Q: What does DFT (PBEsol) give for Ba₂Fe₂O₅ (space group P4/mmm) (90° spin spiral) (remark: doubtful)?
A: The relative energy ΔE (FM start = 0) is 32.88 meV per Fe atom.